Calculated properties

Crystal, Space group, Method, Average volume per atom [Å³/atom]
LiNa2PSe4, "I-4, #82", DFT (LDA), 23.4
Ni5Ta, "Cmmm, #65", MACE-MPA-0 (machine-learned potential), 11.9